At the DFT (r2SCAN) level, a neutral palladium vacancy defect (site 2 of 4) in YPd9In2 in P4/mmm, no. 123 (relative to the pure elements, supercell of 24 atoms) shows a formation enthalpy of 1.1 eV.
At the DFT (PBEsol) level, neutral interstitial sulfur in SrAc2S2H4 in I4/mmm, no. 139 (relative to the pure elements, supercell of 45 atoms) shows a formation enthalpy of -1.5 eV.
According to hybrid DFT (HSE06), a neutral niobium vacancy defect (site 2 of 4) in Nb4W3 in P1, no. 1 (W-rich limit, 35-atom supercell) (remark: doubtful: it includes the strain energy of another functional's geometry) has a formation enthalpy of 4.5 eV.
At the DFT (r2SCAN) level, neutral tantalum on the lanthanum site (site 2 of 2) in KLa2TaO6 in R3, no. 146 (relative to the pure elements, supercell of 30 atoms) shows a formation enthalpy of 4.3 eV.
At the DFT (r2SCAN) level, the neutral nitrogen interstitial in Ca3IrSn3 in P-1, no. 2 (relative to the pure elements, supercell of 28 atoms) shows a formation enthalpy of 0.3 eV.
At the MACE-MPA-0 (machine-learned potential) level, a neutral silver vacancy defect in Ru6IrAg in P4/mmm, no. 123 (relative to the pure elements, supercell of 32 atoms) shows a formation enthalpy of 1.2 eV.
According to DFT (PBEsol), the neutral oxygen interstitial in Ca2Zn2In in P4/mbm, no. 127 (relative to the pure elements, supercell of 30 atoms) (remark: doubtful: a label or description may not fit the structure that was computed) has a formation enthalpy of -3.5 eV.
According to hybrid DFT (HSE06), neutral interstitial indium in HfZr6In in P-6m2, no. 187 (relative to the pure elements, supercell of 24 atoms) (remark: doubtful: it includes the strain energy of another functional's geometry) has a formation enthalpy of 2.5 eV.